compound  symmetry  case  method  surface formation energy [J/m²]
K2Rb2OBr2 (100)  I4/mmm  thickness t = 10.3 Å  DFT (PBEsol)  0.20